r²SCAN predicts that a self-localized electron in Sr₂P₂S₆ in P2₁/c has an E_trap of 0.61 eV, a depth of the level below the bottom of the conduction band of 1.91 eV and an energy cost of the lattice distortion of 1.30 eV.